DFT results

Crystal, Case, Functional, Intrinsic atomic orbital partial charge on bismuth [e], q_IAO(cit) [e], IAO group charge averaged over the water ligands [e], Most positive H atomic charge (IAO) [e]
aqueous [Bi(C6H4O7)(H2O)3]⁻, "distorted pentagonal pyramidal, singlet, ligand bound by 1 alcohol O and 2 carboxyl O; ligand, in any protonation state: citrate", ωB97M-V/SMD//B3LYP-D4 with no outer waters, 1.75, -3.00, 0.08, 0.425